Q: What does r²SCAN give for UCu4Si2 (Cmmm)?
A: The ρ is 8.91 g/cc, the signed distance to the hull of all other phases (positive above) is 35 meV/atom, the cohesive energy Ec is 4.61 eV/atom and the density of states at the Fermi energy is 0.44 per eV per atom.

Q: What does GGA-PBEsol give for Mg2HfRh (P4/nmm)?
A: The total magnetic moment per atom is 0.0 Bohr magnetons per atom.

Task: estimate the r²SCAN, with faces that a learned potential relaxed and DFT didn't result for ordered Ba0.5Ca0.5F2 (R-3m).
Answer: E_f (5 nm NP, from slabs relaxed by MLIP, not DFT) -4.099 eV/atom

Task: estimate the HSE06+D3 result for HgGa2SeS3 (P1).
Answer: calculated band gap 2.5 eV

Task: estimate the HSE result for Au2Re3Se6 (C2/c).
Answer: calculated band gap 1.2 eV

Task: estimate the r²SCAN result for SnMoO5 (P-1).
Answer: total magnetic moment per atom 0.0 Bohr magnetons per atom

Q: What does r²SCAN give for ErOs2 (Fd-3m) (remark: 4f moments left out)?
A: The total magnetic moment per atom is 0.0 Bohr magnetons per atom.
As measured, ErOs2 (P63/mmc) has a saturation moment per atom of 1.77 μB.

Task: estimate the r²SCAN+rVV10 result for the (001) facet of BaNH (barium imide) (P4/nmm).
Answer: ionization potential 2.1 eV

Task: estimate the Quantum ESPRESSO (PBE) result for a 2H-AlN layer (5 µm, 3e16 cm⁻³ doping).
Answer: VBD 2200 V, maximum electric field at breakdown 6.04 MV/cm, log₁₀ J_tun at breakdown -4.08 A/cm² and v_drift of electrons at breakdown 0.816 10⁷ cm/s

Task: estimate the r²SCAN+rVV10 result for CuBe2AlTe4 (P-42m).
Answer: total magnetic moment per atom 0.0 Bohr magnetons per atom

Task: estimate the r²SCAN result for Zn2P2O7 (P21/c).
Answer: ΔEf -2.2 eV/atom
In the lab, Zn2P2O7 (C2/c) shows a formation enthalpy of -600 kcal/mol (single crystal, 298.15 K).

Q: What does GGA-PBE give for CsPt2Ge2 (I4/mmm)?
A: The ΔEf is -0.4 eV/atom.